When the (100) surface of MgHg2Te3 in I-4m2 (6.9 Å film) is calculated with PBE, the IP is 5.06 eV.
We ran r2SCAN on the point defect In_Si (site 3 of 3) in Ge₇Si₅Sn₂ in Cm (site fraction 1/10) and found that its unit cell dimension a is 7.033 Å, its cell parameter along the b axis is 28.54 Å, its unit-cell edge length c is 4.048 Å, its average distance from the dopant site to its 4 nearest neighbors is 2.609 Å and its atomic volume change ΔΩ/Ω_0 is 1.939 %.
We ran PBEsol on the (110) face of MoTaW in I4mm (11.2 Å thick film) and found that its mean density of states in a window of roughly ±0.2 eV centred on E_F is 0.714 states/eV per atom.
When Mo₂N₃Ta in R32 is calculated with PBE, the average volume per atom is 10.5 Å³/atom.
We ran GFN1-xTB (tight binding) on Si3CGe2 in Cm and found that its mean density of states in a window of roughly ±0.4 eV centred on E_F is 0.115 states/eV per atom.
When the point defect Ga_Cr in a sheet of CrGeTe₃ (site fraction 1/6) is calculated with PBEsol, the M_tot per cell is 15 μ_B and the largest atomic spin magnetic moment is 2.997 μ_B.
Experiment gives AlN (P63mc) an ionisation energy of 9.5 eV (air-exposed epitaxial film, unchanged after sputter and anneal, synchrotron ARUPS). When the (110) face of AlN in F-43m (6.2 Å thick film) is calculated with SCAN, the IP is 5.97 eV.
When the point defect Ge_Al (site 1 of 5) in Al₅InN₆ in P3m1 (dopant: Ge, 6.67%) is calculated with r2SCAN (remark: doubtful), the M_tot per cell is 0.124 μ_B and the largest atomic spin magnetic moment is 0.009 μ_B.
We ran LDA on a sheet of BrClN₂Ti₂ in Pmm2 (2L) and found that its theoretical energy gap is 0.15 eV.
When a sheet of In₂SSe in R3m (2L) is calculated with HSE06@PBE (remark: doubtful), the electron affinity (EA) is 4.66 eV.
We ran PBEsol on Ta substituting for Zr (site 2 of 2) in HfZr2MoB8 in Pmmm (12.5% Ta) and found that its unit cell dimension a is 3.123 Å, its cell parameter along the b axis is 5.389 Å, its unit-cell edge length c is 6.786 Å, its average distance from the dopant site to its 12 nearest neighbors is 2.492 Å and its atomic volume change ΔΩ/Ω_0 is -0.724 %.
When a (11-20) film of LuMg (roughly 10 Å in thickness, outermost Lu sites occupied by Y) is calculated with PW91, the work function Φ is 2.42 eV.